Simulation summary

- one Rh atom on free-standing pristine monolayer InSe: r²SCAN+rVV10 (remark: this method missed its lab check) binding energy (at its deepest site, against the free atom, positive if bound) 4.94 eV, energy relative to the free atom (at the transition state for passing through) -2.98 eV, energy relative to bulk Rh (at its deepest site) 0.85 eV, energy relative to bulk Rh (at the transition state for passing through) 2.81 eV
- one Sr atom on a perfect, vacancy-free 1T-PtSe2 ML sheet (freestanding): HSE06+rVV10 on r²SCAN+rVV10 geometries (remark: the same calculation in r2SCAN+rVV10 missed its lab check) binding energy (at its deepest site, against the free atom, positive if bound) 2.67 eV
- copper (Cu) (space group Fm-3m), interstitial O paired with Si substituting for Cu, 108-site supercell: PBEsol on rescaled r²SCAN geometries (remark: not checked against measurements) binding energy (of the most stable configuration found, positive if they attract) 0.646 eV
- one Ir atom on free-standing pristine monolayer 1H-MoS2, at 6% biaxial tension: r²SCAN+rVV10 (remark: this method missed its lab check) binding energy (at its deepest site, against the free atom, positive if bound) 5.11 eV, energy relative to the free atom (at the transition state for passing through) -3.61 eV, energy relative to bulk Ir (at its deepest site) 2.48 eV, energy relative to bulk Ir (at the transition state for passing through) 3.97 eV
- one Cs atom on a perfect, vacancy-free 1T-PtSe2 ML sheet (freestanding): r²SCAN+rVV10 (remark: this method missed its lab check) binding energy (at its deepest site, against the free atom, positive if bound) 2.22 eV, energy relative to bulk Cs (at its deepest site) -1.44 eV
- aluminum (Al) (space group Fm-3m), B-N interstitial pair, 108-site supercell, 4.38 Å apart, sharing no host neighbours, B beside 6 Al, N beside 4 Al: PBEsol on rescaled r²SCAN geometries (remark: not checked against measurements; takes r2SCAN's k-mesh correction, which is too large for this functional) binding energy (positive if they attract) -0.041 eV
- one Ag atom on suspended single-layer h-BN with a 21.8° tilt GB made of 5-7 rings, B-B bonded: RPBE on r²SCAN+rVV10 geometries (remark: the same calculation in r2SCAN+rVV10 missed its lab check) binding energy (at its deepest site, against the free atom, positive if bound) 0.22 eV, energy relative to the free atom (at the transition state for passing through) 5.32 eV, energy relative to an adatom on the pristine sheet (at its deepest site) -0.44 eV, energy relative to an adatom on the pristine sheet (at the transition state for passing through) 5.10 eV
- one Li atom on free-standing monolayer 1H-WSe2 with a vacancy of one W and three of its Se neighbours (cut from the upper face): RPBE on r²SCAN+rVV10 geometries (remark: the same calculation in r2SCAN+rVV10 missed its lab check) binding energy (at its deepest site, against the free atom, positive if bound) 2.34 eV, energy relative to the free atom (at the transition state for passing through) -2.17 eV, energy relative to an adatom on the pristine sheet (at its deepest site) -1.66 eV, energy relative to an adatom on the pristine sheet (at the transition state for passing through) -1.48 eV
- Hf single atom on freestanding graphene with a V6 hole (one C6 ring removed) edged by 6 substitutional N atoms: RPBE on r²SCAN+rVV10 geometries (remark: the same calculation in r2SCAN+rVV10 missed its lab check) binding energy (at its deepest site, against the free atom, positive if bound) 7.33 eV, energy relative to an adatom on the pristine sheet (at its deepest site) -6.44 eV
- one Ru atom on free-standing monolayer 1H-MoS2 with a vacancy of one Mo and three of its S neighbours (cut from the upper face): rev-vdW-DF2 on r²SCAN+rVV10 geometries (remark: the same calculation in r2SCAN+rVV10 missed its lab check) binding energy (at its deepest site, against the free atom, positive if bound) 7.77 eV, energy relative to the free atom (at the transition state for passing through) -6.94 eV, energy relative to an adatom on the pristine sheet (at its deepest site) -4.57 eV, energy relative to an adatom on the pristine sheet (at the transition state for passing through) -3.74 eV
- Sn adatom on a free-standing GaSe monolayer containing a single top-layer Se vacancy: RPBE on r²SCAN+rVV10 geometries (remark: the same calculation in r2SCAN+rVV10 missed its lab check; may not be converged) binding energy (at its deepest site, against the free atom, positive if bound) 1.78 eV, energy relative to the free atom (at the transition state for passing through) 0.34 eV, energy relative to an adatom on the pristine sheet (at its deepest site) -1.36 eV, energy relative to an adatom on the pristine sheet (at the transition state for passing through) 0.75 eV
- single Ag atom on free-standing graphene with a six-atom vacancy (one ring removed) whose 6 edge atoms are each terminated by one H: HSE06+rVV10 on r²SCAN+rVV10 geometries (remark: the same calculation in r2SCAN+rVV10 missed its lab check) binding energy (at its deepest site, against the free atom, positive if bound) 0.29 eV, energy relative to the free atom (at the transition state for passing through) 1.27 eV, energy relative to an adatom on the pristine sheet (at its deepest site) -0.12 eV, energy relative to an adatom on the pristine sheet (at the transition state for passing through) 1.44 eV